First-principles data

cubic ordered AlSb₀.₂₅P₀.₇₅ in P4̄3m, cubic | PBE | energy of mixing ΔE_mix (reference states: AlP and AlSb, both in space group F4̄3m) 62.41 meV atom⁻¹
cubic ordered AlSb₀.₇₅P₀.₂₅ in P4̄3m, cubic | HSE06 (remark: doubtful: it includes the strain energy of another functional's geometry) | energy of mixing ΔE_mix (reference states: AlP and AlSb, both in space group F4̄3m) 50.73 meV atom⁻¹